Computed values

CoAu$_2$CuIn$_2$ (P3m1) | vdW-DF2 | magnetic moment per atom 0.10 μ_B/atom
RuPt$_3$ (Pm$\bar{3}$m) | DFT (r2SCAN) | average volume per atom 14.9 Å^3/atom
CoAu5Ga2Bi2 (P3m1) | DFT (PBEsol) | ΔH$_f$ 0.04 eV/atom
Sn2Pt3S4Se6 (P3m1) | rev-vdW-DF2 | electronic density of states near the Fermi level (within about 0.4 eV) 0.199 states/eV per atom
higher manganese silicide Mn$_4$Si$_7$, -0.8% uniaxial deformation along [001] | AM05 (remark: doubtful) | m$_e$* 4.89 m0
Cd$_2$Al$_2$Te$_5$ (P$\bar{3}$m1) | rev-vdW-DF2 | average volume per atom 31.1 Å^3/atom
C$_4$H$_9$NO$_4$Te (Pc) | r2SCAN+D3(BJ) | hole effective mass (harmonic mean over directions) 3.998 m0
Zn$_2$CdHg$_4$STe$_6$ (Cm) | DFT (r2SCAN) | ΔH$_f$ -0.34 eV/atom